Computed values

| formula | symmetry | functional | remark | computed largest eigenvalue gap in the neighborhood of the Fermi level [eV] |
|---|---|---|---|---|
| BaV3O8 | P21/m | PBE0 | doubtful | 3.578 |